With r2SCAN+D3(BJ)-ATM, we obtain for rhombohedral cadmium metastannate (ε_[11-20] = +2%, uniaxial) an energy relative to the unstrained cell of 2.909 meV/atom and a uniaxial stress, positive in tension of 3.675 GPa.
Calculations on tetragonal ordered Ga0.2Al0.8N (space group I-4, No. 82) (+3% axial strain along [110] at fixed cross-section) with PBEsol+D3(BJ) yield an energy relative to the unstrained cell of 10.32 meV/atom and a uniaxial stress, positive in tension of 10.19 GPa.